formula  space group  method  result
Ba12CuPd5  C2/m, no. 12  r2SCAN+rVV10  volume per atom 45.3 Å³ per atom
AgLuSe2  P2_12_12_1, no. 19  r²SCAN  κ_L along a at room temperature (BTE, r2SCAN) 0.87 W/(m K); κ_ph(300 K) parallel to b from the Peierls–Boltzmann equation at the r²SCAN level 0.76 W/(m K); κ_L along c at room temperature (r2SCAN-BTE) 0.87 W/(m K); phonon MFP at 50% of cumulative κ_L at room temperature from the Boltzmann transport equation with r2SCAN 25.7 nm; isotope-pure κ_ph at room temperature, averaged over directions (BTE, r2SCAN) 0.84 W/(m K); τ_4ph⁻¹/τ_tot⁻¹ for heat-carrying modes (r2SCAN-BTE, T = 300 K) 17.8 %